Simulation summary

We ran r2SCAN on K2Nb2MoO9 (Pm) and found that its density is 4.58 g/cc and its cohesive energy per atom is 5.82 eV/atom.
Experimentally, Ni4P (amorphous) has a density of 8 g/cm³. We ran PBE on Ni4P (P-42_1c, no. 114) and found that its density is 7.87 g/cc, its energy above the convex hull of competing phases is 58 meV/atom, its cohesive energy per atom is 4.80 eV/atom and its electronic density of states at the Fermi level N(EF) is 0.95 per eV per atom.
In experiments on Fe2O3 (R-3c), the cohesive energy is 5.04 eV per atom (heats of formation). In experiments on Fe2O3 (α (hematite), R-3c), the density is 5.26 g/cm³. We ran PBE on Fe2O3 (Pnma, no. 62) and found that its density is 3.07 g/cc, its energy above the convex hull of competing phases is 27 meV/atom and its cohesive energy per atom is 5.09 eV/atom.
When TcO(SeO3)·H2O (P2_1, no. 4) is calculated with r2SCAN, the density is 4.13 g/cc, the energy above the convex hull of competing phases is 77 meV/atom and the cohesive energy per atom is 4.16 eV/atom.
We ran r2SCAN on NiNbTe2 (Pmna) and found that its density is 7.09 g/cc, its energy above the convex hull of competing phases is -33 meV/atom, its cohesive energy per atom is 4.40 eV/atom and its electronic density of states at the Fermi level N(EF) is 0.52 per eV per atom.
We ran r2SCAN on Cd3Tl4F12 (R-3m, no. 166) and found that its density is 6.73 g/cc, its energy above the convex hull of competing phases is 33 meV/atom and its cohesive energy per atom is 3.36 eV/atom.
We ran r2SCAN on RbLuSn (P4/nmm) and found that its density is 5.31 g/cc, its energy above the convex hull of competing phases is 31 meV/atom and its cohesive energy per atom is 3.24 eV/atom.
When tetragonal Ruddlesden-Popper Hf2Sr3O7 (no spin) is calculated with PBE, the density is 6.73 g/cc and the cohesive energy per atom is 6.50 eV/atom.
When BiIn6Mg2 (P-31m, no. 162) is calculated with PBE, the density is 6.51 g/cc, the energy above the convex hull of competing phases is 51 meV/atom, the cohesive energy per atom is 2.18 eV/atom and the electronic density of states at the Fermi level N(EF) is 0.47 per eV per atom.
When Ru3Cr (P6_3/mmc, no. 194) is calculated with r2SCAN, the density is 11.00 g/cc, the energy above the convex hull of competing phases is 41 meV/atom, the cohesive energy per atom is 5.55 eV/atom and the electronic density of states at the Fermi level N(EF) is 0.76 per eV per atom.
When ReFe2ZnO6 (R3, no. 146) is calculated with r2SCAN, the density is 7.26 g/cc, the energy above the convex hull of competing phases is 82 meV/atom and the cohesive energy per atom is 5.12 eV/atom.
We ran r2SCAN on Ga7Ni2Ce (Cmcm, no. 63) and found that its density is 7.25 g/cc, its energy above the convex hull of competing phases is 44 meV/atom, its cohesive energy per atom is 3.76 eV/atom and its electronic density of states at the Fermi level N(EF) is 0.40 per eV per atom.
When Na2SiSe3 (C2/m, no. 12) is calculated with r2SCAN, the density is 2.99 g/cc, the energy above the convex hull of competing phases is 179 meV/atom and the cohesive energy per atom is 3.24 eV/atom.
When NiNa3O4 (Pmn2_1, no. 31) is calculated with r2SCAN+U, the density is 3.09 g/cc.
When Nb4TcSi (P4/mcc) is calculated with r2SCAN, the density is 8.11 g/cc, the cohesive energy per atom is 6.33 eV/atom and the electronic density of states at the Fermi level N(EF) is 1.03 per eV per atom.
When AuHgSI (Pbcm, no. 57) is calculated with r2SCAN+rVV10, the density is 7.56 g/cc, the energy above the convex hull of competing phases is 44 meV/atom and the cohesive energy per atom is 2.44 eV/atom.